Computed values

With r²SCANh, we obtain for Zn3Si2P4Te (C2) a calculated band gap of 1.82 eV.
With r²SCAN+rVV10, we obtain for Si$_{8}$BC$_{8}$P (P3m1, no. 156) a calculated band gap of 0.98 eV.
Calculations on Cu$_{2}$FeO$_{2}$(BO$_{3}$) ludwigite with r²SCAN+U yield a calculated band gap of 1.14 eV.
Calculations on intermetallic Y$_{5}$Ir$_{2}$Pb (I4/mcm, no. 140) with r²SCAN yield a calculated band gap of 0.00 eV.
Calculations on lithium aluminum titanium oxide (LiAlTiO$_{4}$) (P2$_{1}$2$_{1}$2$_{1}$, no. 19) with r²SCANh yield a calculated band gap of 4.89 eV.
With DD-r²SCANH with spin-orbit coupling, we obtain for copper cadmium gallium sulfide (CuCd$_{2}$GaS$_{4}$) (Cm, no. 8) a calculated band gap of 1.18 eV.
With HSE06, we obtain for K5AlO4 (Pbca) a calculated band gap of 3.89 eV.
Calculations on MgAl(BO$_{3}$)(CO$_{3}$) (P2/c, no. 13) with HSE06 yield a calculated band gap of 6.51 eV.
Calculations on BaAg$_{2}$SiTe$_{4}$ (I$\bar{4}$2m, no. 121) with HSE06 yield a calculated band gap of 0.75 eV.
Calculations on LiCa$_{5}$BiS$_{2}$F$_{10}$ (I4mm, no. 107) with HSE06 yield a calculated band gap of 1.18 eV.
With r²SCAN+U, we obtain for cobalt titanium tantalum oxide (CoTiTa$_{2}$O$_{8}$) (Cmmm, no. 65) a calculated band gap of 2.45 eV.
With DD-r²SCANH with spin-orbit coupling, we obtain for thallium indium iodide (TlIn$_{2}$I$_{3}$) (P$\bar{3}$m1, no. 164) a calculated band gap of 1.30 eV.
Calculations on tribasic barium phosphate (Ba$_{3}$(PO$_{4}$)$_{2}$) (R$\bar{3}$m, no. 166) with DD-r²SCANH with spin-orbit coupling yield a calculated band gap of 8.80 eV.
With HSE06, we obtain for LiAlW$_{2}$Si$_{3}$N$_{8}$ (Cm, no. 8) a calculated band gap of 2.22 eV.
Calculations on L12 CoNi3 (Pm-3m) with r²SCAN yield a calculated band gap of 0.00 eV.
With r²SCAN, we obtain for BaBi$_{3}$O$_{4}$SeI (C2/m, no. 12) a calculated band gap of 1.93 eV.
With HSE06, we obtain for bismuth scandium sulfide (BiScS$_{3}$) (R3m, no. 160) a calculated band gap of 2.05 eV.
Experiment gives LiGaO2 (Pna21) a band gap of 5.2 eV. With r²SCAN+U, we obtain for LiGaO2 (Pna21) a calculated band gap of 3.97 eV.
Calculations on rhombohedral PZT (PZT 75/25) (R3c, no. 161) with HSE06 yield a calculated band gap of 3.98 eV.
With HSE06+D3, we obtain for BaAg2Se2 (Pnma) a calculated band gap of 1.19 eV.
Calculations on CdInGaSnP$_{4}$ (P222, no. 16) with HSE06 yield a calculated band gap of 1.11 eV.
Calculations on BaWSiN$_{4}$ (P6$_{3}$, no. 173) with DD-r²SCANH with spin-orbit coupling yield a calculated band gap of 4.37 eV.
Calculations on bismuth tin telluride (Bi$_{2}$Sn$_{3}$Te$_{6}$) (C2/m, no. 12) with HSE06 yield a calculated band gap of 0.34 eV.
With HSE06, we obtain for SnGe$_{5}$Si$_{4}$ (P1, no. 1) a calculated band gap of 1.01 eV.
Calculations on LuCuZn2Te4 (lutetium copper zinc telluride) (R3m) with an optimally tuned hybrid with spin-orbit coupling yield a calculated band gap of 1.20 eV.
Calculations on YCuZnAs2 (yttrium copper zinc arsenide) (P3m1) with HSE06 yield a calculated band gap of 0.55 eV.
Calculations on CsPbO2 (C2) with r²SCAN yield a calculated band gap of 1.86 eV.
Calculations on RbTiO(NO$_{3}$)$_{3}$ (P2$_{1}$, no. 4) with HSE06 yield a calculated band gap of 4.50 eV.
Calculations on Sn$_{7}$GeO$_{16}$ (Immm, no. 71) with HSE06 yield a calculated band gap of 2.93 eV.
Calculations on LiCa$_{3}$Mg$_{5}$P$_{5}$S (P3m1, no. 156) with HSE06 yield a calculated band gap of 1.03 eV.
Calculations on intermetallic Na$_{2}$InBi (Fm$\bar{3}$m, no. 225) with r²SCAN+rVV10 yield a calculated band gap of 0.00 eV.
Calculations on MgGe$_{4}$Te$_{5}$ (I4, no. 79) with HSE06 yield a calculated band gap of 0.57 eV.